Simulation summary

reaction Ti(N(CH3)2)2Cl* → Ti(N(CH3)2)2* + Cl* on Si/Ti-terminated C54-TiSi2(131) (axes a < b < c)
functional: rev-vdW-DF2
remark: the barrier may be too low, as DFT didn't follow the whole path
breaking Ti-Cl bond distance at the TS: 3.86 angstrom
abs(ν_imag) at the TS, rigid slab: 34 cm^-1
net atomic Bader charges summed over the adsorbate in the transition state: -0.10 e
zero-point energy contribution to the forward activation barrier: -0.06 eV

reaction TiCpCl3* → TiCpCl2* + Cl* on Al-terminated Al3Ti(110) precovered with 5.0 C2H5 per nm², 1.4 nm² surface supercell
functional: rev-vdW-DF2
remark: the program warned about an electronic state; the layer rearranges into a higher form than its reference, and a lower one may exist
breaking Ti-Cl bond distance at the TS: 3.11 angstrom
abs(ν_imag) at the TS, rigid slab: 59 cm^-1
zero-point energy contribution to the forward activation barrier: -0.03 eV